Crystal	Space group	Case	Functional	Mean NN distance [Å]	Slab thickness between the outermost nuclei [Å]	Minimum distance between any two atoms [Å]
GeSiC	I41md	(110)-oriented surface, 14.2 Å slab	DFT-r2SCAN	1.924	13.40	1.747
LaTeSe2O	P4/nmm	(100) surface, 6.2 Å film	DFT-r2SCAN	2.493	4.278	2.284